Calculated properties

| formula | method | remark | log10 of the reverse rate coefficient in s⁻¹ per surface site at 300 °C, for unit coverages of the reacting species |
|---|---|---|---|
| SiI2CH3(a) → CH3(a) + SiI2(a) at the Si-terminated MoSi2(112) surface, tetragonal polymorph | harmonic transition-state theory on r2SCAN+rVV10//rev-vdW-DF2 | the same calculation in rev-vdW-DF2 missed its lab check on barriers; a pose with a barely broken bond is lower; only an estimate, as no saddle converged | 0.9 |